Simulation summary

wurtzite AlN in #186, sulfur incorporated on the nitrogen sublattice next to titanium incorporated on the aluminum sublattice, charge 0, spin 1, about C3v symmetry, nucleus: Al with 4 N at 1.84 to 1.91 Å, 3.19 Å from the atom with the most spin, mean of 6 alike by r2SCAN on HSE06 geometries → quadrupole coupling constant CQ(²⁷Al) -3.87 MHz, spin-up minus spin-down electron count in the atom's Voronoi cell 0.011 electrons